DFT results

Sc2Nb2AuAg in P1, no. 1, Cm ordering
functional: PBE
theoretical band gap: 0.00 eV